Computed values

We ran a mean-field microkinetic model on r2SCAN+rVV10//rev-vdW-DF2 (worse than guessing on published processes) on thermal ALD of TiSi on Si-terminated TiSi(210) (axes b < c < a) from TiCpCl3, then SiH4, then H2 (doses: 10 Pa for 2 s then 100 Pa for 10 s then 100 Pa for 10 s, with 5 s purges) (remark: this model missed its lab check; the model has no sink for the precursor's carbon, so any that stays limits growth; some by-products' volatility is assumed; self-limited growth, off the film's composition, with solid SiC favoured; the cycles swing, perhaps falsely, and their mean is taken) and found that its net Si growth per cycle (400 °C) is 0.71 atoms/nm² and its net Ti growth per cycle (400 °C) is 0.36 atoms/nm².

We ran r2SCAN on an additional B atom in a-Ta4N5 (in one cell, at the highest saddle of the easiest endless path, with nearby atoms N 1.44, N 1.46, Ta 2.36, Ta 2.39, Ta 2.41, Ta 2.62, Ta 2.77 Å away) (remark: a learned potential made the glass) and found that its imaginary vibrational frequency of B in the fixed host (lowest of three modes) is 138 cm⁻¹, its vibrational frequency of B in the fixed host (middle of three modes) is 678 cm⁻¹ and its vibrational frequency of B in the fixed host (highest of three modes) is 1003 cm⁻¹.

When interstitial B in BN [F-43m] (net spin 0 μB at charge +1 and 1 μB at charge 0, in a metastable form at charge +1) is calculated with HSE06 (remark: such values missed their lab check), the relaxation energy (charge +1, from the geometry of charge 0) is 1.02 eV and the relaxation energy (charge 0, from the geometry of charge +1) is 2.40 eV.

When subsurface interstitial P under the Pt(111) surface (2.1 P atoms/nm², most stable site up to 2.15 Å deep) is calculated with r2SCAN+rVV10 on rescaled rev-vdW-DF2 geometries (remark: the same calculation in rev-vdW-DF2 missed its lab check on pure metals), the absorption energy (P taken from gaseous PH3 minus 3/2 H2, negative if exothermic) is -1.48 eV and the energy relative to P on the surface is 1.01 eV.

We ran HISS on In occupying a lattice site of Si with additional H near the interface between a film of Si3N4 and its Si(001) substrate (at a depth of 3.9 Å in the Si from interface 1) (remark: one site in one model; shallow levels aren't counted) and found that its stable charge across the gap of Si is 0.00 e.

We ran r2SCAN on a magnesium–sulfur defect pair (Mg(Si)–S(C)) in 4H-silicon carbide (4H polytype, charge +1, C3v symmetry, atom: the defect's Mg, with 4 C and 1 S as neighbours) (remark: a nearby empty level may soften the modes too much) and found that its on-site force constant (stiffest axis, with all other atoms held) is 16.9 eV/Å², its on-site force constant (middle axis, with all other atoms held) is 13.6 eV/Å² and its on-site force constant (softest axis, with all other atoms held) is 10.0 eV/Å².

When the first transition state in the aqueous cleavage of the Si-Si bond of SiH(OH)-Si on an edge of a ten-atom cage cut from silicon and capped with H, as on a (100) face (a cluster model of silicon) by acid hydrolysis with H3O⁺ (3 further explicit waters, etchant at 1 mol/L, direct path with no adduct; at this point: Si-O forms, Si-Si breaks and H transfer) is calculated with ωB97M-V/SMD//B3LYP-D4, the Si-Si Wiberg bond order (bond to the leaving group) is 0.12, the intrinsic atomic orbital charge on the central Si is 1.19 e, the intrinsic atomic orbital charge on the leaving Si is -0.41 e and the Si-O Wiberg bond order (forming bond) is 0.69.

When MoOCl3(ads) on Zn-precovered Mo(110) with an Zn areal density of 14.3 × 10^14 cm⁻² (1.12 nm² surface supercell) is calculated with RPBE//rev-vdW-DF2 (remark: the same calculation in rev-vdW-DF2 missed its lab check on clean surfaces; an adsorbed state may be short-lived; it may split as it lands), the change in adsorption energy from the clean surface (positive if weaker) is 2.75 eV.

When the etch step (*CH2)Si(CH3)3 + HF(g) + NH3(g) → *CH3 + NH3(g) + SiF(CH3)3(g) (HF breaking the last Si-C back bond, with NH3 as the proton's relay) on (101)-oriented α-cristobalite SiO2 with 4.9 single surface silanol groups per square nanometer (1.63 nm² supercell) is calculated with r2SCAN+rVV10 (remark: the saddle covers only part of the step), the computed gap of the thin slab with its surface states (at the transition state) is 4.91 eV.

We ran r2SCAN+rVV10 with HSE06 band edges on silicon at the antimony position (Si(Sb)) in ordered AlSb0.5As0.5 [P-4m2, No. 115] (alloy with ordered site occupancies, growth conditions best suited to forming the defect, μ_Si − μ_Si(elemental) = 0 eV, μ_Sb − μ_Sb(elemental) = -0.48 eV) (remark: not checked against measurements) and found that its formation energy with Fermi level at valence band top (charge 0) is 1.16 eV, its formation energy with Fermi level at valence band top (charge -1) is 1.26 eV and its formation energy with Fermi level in mid gap is 0.60 eV.

When InGaZnO4 (R3m) with Y on 11.1% of the Ga sites (1.4×10²¹ cm⁻³) (crystal with Ga and Zn in separate layers, periodic array of neutral dopants, at the undoped r2SCAN lattice, no spin-orbit coupling) is calculated with r2SCAN (remark: the same calculation in HSE06 missed its lab check), the computed change in the band gap on doping (between the host-like band edges) is 0.114 eV.

When V_O near the interface of orthorhombic Hf0.5Zr0.5O2 with its (100) face on amorphous Al2O3 (3-coordinated site (all Al) in amorphous Al2O3, 4.2 Å away from interface 1) is calculated with HSE06 (remark: one site in one model; a metastable level; this method missed its lab check), the transition level above valence band of orthorhombic Hf0.5Zr0.5O2 (+1/0) is 3.60 eV, the transition level below conduction band of orthorhombic Hf0.5Zr0.5O2 (+1/0) is 1.96 eV, the transition level above valence band of amorphous Al2O3 (+1/0) is 3.12 eV and the transition level below conduction band of amorphous Al2O3 (+1/0) is 2.32 eV.

When rhodium at the titanium position (Rh(Ti)) in rutile (titanium dioxide) (net spin moment of 2 μB for the +1 charge state and 1 μB for the 0, metastable (not ground-state) structure at +1 and 0) is calculated with r2SCAN (remark: depends on the cell's size), the mass-weighted displacement ΔQ between the charge states (+1/0) is 1.28 amu^½ Å and the largest displacement of an atom between the charge states (+1/0) is 0.07 Å.

We ran r2SCAN+rVV10 on hafnium-doped, cation-deficient Al0.75Sc0.25N, hexagonal BN-like polymorph with planarity enforced, 6.25% dopant and 2.08% compensating vacancies on cation sites (in-plane lattice fixed to that of wurtzite (0001) at -1% biaxial strain, one Al32Sc12Hf3N48 special quasirandom structure) and found that its effective coordination number of Al is 3.4, its mean bond length of Al is 1.839 Å, its effective coordination number of Sc is 4.2, its mean bond length of Sc is 2.036 Å, its effective coordination number of Hf is 4.4 and its mean bond length of Hf is 2.026 Å.

We ran HISS on the tellurium vacancy (V(Te)) in cubic zinc telluride (net magnetization 1 μB (q = +1), 0 μB (q = 0)) (remark: one charge is never the lowest (negative U); one vibration describes it poorly; from an extrapolated curve; such barriers missed their lab check, and real ones can be far lower) and found that its classical capture barrier from the configuration-coordinate curves (hole capture at charge 0) is 0.01 eV and its Marcus capture barrier (hole capture at charge 0) is 0.02 eV.

When the gas-phase ligand exchange TaH2Cl3 + BH3 → TaH3Cl2 + BH2Cl is calculated with collision-limit rate theory on CCSD(T)//ωB97X-D3(BJ) (remark: not checked against measurements; no saddle was found, and the real rate may be far lower; the pair may be trapped as a complex), the log10 of an upper bound on the rate constant in cm³ molecule⁻¹ s⁻¹ (100 °C, high-pressure limit) is -15.2, the log10 of an upper bound on the rate constant in cm³ molecule⁻¹ s⁻¹ (200 °C, high-pressure limit) is -13.6, the log10 of an upper bound on the rate constant in cm³ molecule⁻¹ s⁻¹ (300 °C, high-pressure limit) is -12.6 and the log10 of an upper bound on the rate constant in cm³ molecule⁻¹ s⁻¹ (400 °C, high-pressure limit) is -11.9.